DFT results

Task: estimate the r2SCAN+rVV10 result for wurtzite GaN co-doped with Ca (33.3% of cation sites) and Ta (16.7% of cation sites) (cell relaxed to zero stress, single Ga24Ca16Ta8N48 SQS, all units switched together via the layered hexagonal phase).
Answer: mean anion displacement relative to the cations 1.184 Å and path-averaged effective charge of an anion -3.14 e